DFT results

Mn2AlSi2 in C2/m, no spin
functional: DFT-r2SCAN
enthalpy of formation: 0.0 eV/atom

cubic manganese titanium nitride Mn₃TiN₄ in Pm-3m, #221
functional: DFT-r2SCAN
enthalpy of formation: -0.9 eV/atom

rhombohedral silver palladium telluride AgPd₂Te₆ in R-3, #148
functional: r²SCAN+rVV10
enthalpy of formation: -0.2 eV/atom

K2Zn13Te14 in P42/nmc
functional: r²SCAN+rVV10
enthalpy of formation: -0.6 eV/atom

GdZr6VO16 in P1
functional: DFT-r2SCAN
enthalpy of formation: -3.6 eV/atom

tetragonal yttrium aluminum sulfide YAl₃S₆ in P4/ncc, #130
functional: DFT-r2SCAN
enthalpy of formation: -1.5 eV/atom

monoclinic yttrium copper thorium telluride YCuThTe₄ in P2/m, #10
functional: r²SCAN+D4
enthalpy of formation: -1.2 eV/atom

tetragonal CdInAlGeP₄ in I-4, #82
functional: DFT-HSE06
enthalpy of formation: -0.3 eV/atom

Na6MgAl4SnO12 in C2
functional: DFT-r2SCAN
enthalpy of formation: -2.6 eV/atom

monoclinic CsBeSiH₅ in P2₁/c, #14
functional: DFT-r2SCAN
enthalpy of formation: -0.2 eV/atom

monoclinic gallium chromium oxide Ga₃CrO₆ in P2₁/m, #11
functional: r²SCAN+U
enthalpy of formation: -2.2 eV/atom

Na6(BO4)(BO3) in P-1
functional: DFT-HSE06
enthalpy of formation: -1.8 eV/atom

tetragonal strontium lead titanium oxide SrPbTi₂O₆ in I4mm, #107
functional: DFT-r2SCAN
enthalpy of formation: -3.0 eV/atom

rhombohedral Ni₂SeS in R3m, #160
functional: DFT-r2SCAN
enthalpy of formation: -0.4 eV/atom

monoclinic silver zinc indium selenide AgZnInSe₃ in Cm, #8
functional: r²SCAN+rVV10
enthalpy of formation: -0.6 eV/atom

triclinic Sr₅Ag₆Hg(AsO₄)₆ in P-1, #2
functional: r²SCANh
enthalpy of formation: -1.7 eV/atom

orthorhombic Tl₂InTi₁₅O₁₂Te₆ in Amm2, #38
functional: DFT-r2SCAN
enthalpy of formation: -2.0 eV/atom

orthorhombic Ba₂Sr₂GeTe₂ in Fdd2, #43
functional: r²SCAN+rVV10
enthalpy of formation: -1.4 eV/atom

BaSrAl2Ge2N6 in P21
functional: DFT-HSE06
enthalpy of formation: -0.9 eV/atom

rhombohedral lead oxide Pb₂O₃ in R-3, #148
functional: DFT-r2SCAN
enthalpy of formation: -1.1 eV/atom
observed: Pb2O3 (P21/c): formation enthalpy -491.7 kJ/mol (298 K)

trigonal Sb₄B₃N₃ in P321, #150
functional: DFT-r2SCAN
enthalpy of formation: -0.8 eV/atom

monoclinic Hf(CN₂)₂ in C2/c, #15
functional: DFT-r2SCAN
enthalpy of formation: -0.6 eV/atom

rhombohedral gallium aluminum telluride GaAlTe₂ in R3m, #160
functional: HSE06+D3
enthalpy of formation: -0.4 eV/atom

KNi2P4 in I4/mmm
functional: DFT-PBEsol
enthalpy of formation: -0.5 eV/atom